{"formula": "Ru2Ir3Cr", "sg": "Amm2", "xc": "LDA", "remark": "doubtful: it includes the strain energy of another functional's geometry", "energy of mixing from CrRu5 and CrIr5 in the Amm2 structure [meV/atom]": -90.97}